DFT results

We ran r²SCAN on LiPtAl2 in Fm-3m and found that its mass per unit volume is 7.69 g/cc, its formation energy ΔE$_{cp}$ relative to the most competing phases is -12 meV per atom, its crystal binding energy relative to isolated atoms is 4.50 eV atom⁻¹ and its DOS at E$_F$ is 0.23 per eV per atom. When Ga$_3$Mg$_5$K in Cmcm is calculated with r²SCAN, the mass per unit volume is 2.74 g/cc, the formation energy ΔE$_{cp}$ relative to the most competing phases is 92 meV per atom, the crystal binding energy relative to isolated atoms is 2.07 eV atom⁻¹ and the DOS at E$_F$ is 0.50 per eV per atom. When GaGd$_3$O$_6$ in Cmc2$_1$ is calculated with r²SCAN, the mass per unit volume is 7.64 g/cc, the formation energy ΔE$_{cp}$ relative to the most competing phases is -8 meV per atom and the crystal binding energy relative to isolated atoms is 6.53 eV atom⁻¹. When Zn$_3$NdP$_3$ in P6$_3$/mmc is calculated with HSE06, the mass per unit volume is 5.06 g/cc and the formation energy ΔE$_{cp}$ relative to the most competing phases is -22 meV per atom. We ran r²SCAN on rock-salt HgSe and found that its mass per unit volume is 9.82 g/cc, its formation energy ΔE$_{cp}$ relative to the most competing phases is 137 meV per atom and its DOS at E$_F$ is 0.59 per eV per atom. When HgSe (cubic, F-43m) is measured, the density is 8.21 g/cm³ (298 K). We ran r²SCAN+rVV10 on WLuN$_2$ in Pnma and found that its mass per unit volume is 14.13 g/cc, its formation energy ΔE$_{cp}$ relative to the most competing phases is -29 meV per atom, its crystal binding energy relative to isolated atoms is 7.02 eV atom⁻¹ and its DOS at E$_F$ is 0.06 per eV per atom. When Be$_{13}$La in Fm$\bar{3}$c is calculated with r²SCAN, the mass per unit volume is 3.01 g/cc, the formation energy ΔE$_{cp}$ relative to the most competing phases is -81 meV per atom, the crystal binding energy relative to isolated atoms is 3.95 eV atom⁻¹ and the DOS at E$_F$ is 0.19 per eV per atom. When it is measured, the density is 2.98 g/cm³ (X-ray density). We ran r²SCAN+U on V$_4$CuO$_{11}$ in Cm and found that its mass per unit volume is 3.99 g/cc and its formation energy ΔE$_{cp}$ relative to the most competing phases is 32 meV per atom. We ran r²SCAN on SnNiTh in F$\bar{4}$3m and found that its mass per unit volume is 9.62 g/cc, its formation energy ΔE$_{cp}$ relative to the most competing phases is -109 meV per atom and its crystal binding energy relative to isolated atoms is 5.32 eV atom⁻¹. When maricite-type VMgAgO$_4$ is calculated with r²SCAN, the mass per unit volume is 4.90 g/cc, the formation energy ΔE$_{cp}$ relative to the most competing phases is 11 meV per atom and the crystal binding energy relative to isolated atoms is 5.17 eV atom⁻¹. We ran r²SCAN on Tl$_4$K$_3$Te$_4$ in Immm and found that its mass per unit volume is 5.76 g/cc, its formation energy ΔE$_{cp}$ relative to the most competing phases is 26 meV per atom, its crystal binding energy relative to isolated atoms is 2.52 eV atom⁻¹ and its DOS at E$_F$ is 0.20 per eV per atom. We ran r²SCAN on CuAg$_2$SbS$_4$ in I$\bar{4}$2m and found that its mass per unit volume is 4.91 g/cc, its formation energy ΔE$_{cp}$ relative to the most competing phases is 34 meV per atom and its crystal binding energy relative to isolated atoms is 3.19 eV atom⁻¹. When MnZnSi$_2$O$_6$ in C2/c is calculated with r²SCAN+U, the mass per unit volume is 3.92 g/cc and the formation energy ΔE$_{cp}$ relative to the most competing phases is 11 meV per atom. We ran r²SCAN on Ga$_3$ZnMg$_2$ in Cmcm and found that its mass per unit volume is 5.00 g/cc, its formation energy ΔE$_{cp}$ relative to the most competing phases is 81 meV per atom, its crystal binding energy relative to isolated atoms is 2.31 eV atom⁻¹ and its DOS at E$_F$ is 0.30 per eV per atom. We ran r²SCAN+rVV10 on Sn$_4$NaTe$_5$ in Immm and found that its mass per unit volume is 6.09 g/cc, its formation energy ΔE$_{cp}$ relative to the most competing phases is -5 meV per atom, its crystal binding energy relative to isolated atoms is 3.17 eV atom⁻¹ and its DOS at E$_F$ is 0.38 per eV per atom. We ran GGA-PBEsol on TiNb4Mo3 in R-3m and found that its mass per unit volume is 8.95 g/cc, its formation energy ΔE$_{cp}$ relative to the most competing phases is 9 meV per atom and its DOS at E$_F$ is 0.85 per eV per atom. We ran r²SCAN on InScTe$_3$ in Pnma and found that its mass per unit volume is 5.19 g/cc, its formation energy ΔE$_{cp}$ relative to the most competing phases is 44 meV per atom and its crystal binding energy relative to isolated atoms is 3.55 eV atom⁻¹. When cubic Laves phase V$_2$Hf is calculated with GGA-PBEsol, the mass per unit volume is 9.91 g/cc, the formation energy ΔE$_{cp}$ relative to the most competing phases is 35 meV per atom and the DOS at E$_F$ is 2.18 per eV per atom. Experiment gives it a density of 9.3 g/cm³ (Laves C15). We ran r²SCAN on Ga$_2$Cu$_3$Ba in Cmmm and found that its mass per unit volume is 7.12 g/cc, its formation energy ΔE$_{cp}$ relative to the most competing phases is 136 meV per atom, its crystal binding energy relative to isolated atoms is 3.38 eV atom⁻¹ and its DOS at E$_F$ is 0.44 per eV per atom. When GaHg$_2$CuS$_4$ in I$\bar{4}$2m is calculated with r²SCAN, the mass per unit volume is 6.24 g/cc, the formation energy ΔE$_{cp}$ relative to the most competing phases is 33 meV per atom and the crystal binding energy relative to isolated atoms is 2.88 eV atom⁻¹. When Ga$_3$Ru$_4$Sc in Im$\bar{3}$m is calculated with r²SCAN, the mass per unit volume is 9.70 g/cc, the formation energy ΔE$_{cp}$ relative to the most competing phases is 9 meV per atom, the crystal binding energy relative to isolated atoms is 5.15 eV atom⁻¹ and the DOS at E$_F$ is 0.78 per eV per atom. We ran r²SCAN on Hf$_4$AlN$_3$ in P6$_3$/mmc and found that its mass per unit volume is 11.96 g/cc, its formation energy ΔE$_{cp}$ relative to the most competing phases is 20 meV per atom, its crystal binding energy relative to isolated atoms is 7.02 eV atom⁻¹ and its DOS at E$_F$ is 0.23 per eV per atom. We ran r²SCAN on AlNb$_5$ in Cmmm and found that its mass per unit volume is 7.71 g/cc, its formation energy ΔE$_{cp}$ relative to the most competing phases is 43 meV per atom, its crystal binding energy relative to isolated atoms is 6.09 eV atom⁻¹ and its DOS at E$_F$ is 0.84 per eV per atom. We ran r²SCAN on Fe$_2$Y$_2$Si$_2$C in C2/m and found that its mass per unit volume is 5.41 g/cc, its formation energy ΔE$_{cp}$ relative to the most competing phases is -42 meV per atom, its crystal binding energy relative to isolated atoms is 5.55 eV atom⁻¹ and its DOS at E$_F$ is 0.32 per eV per atom.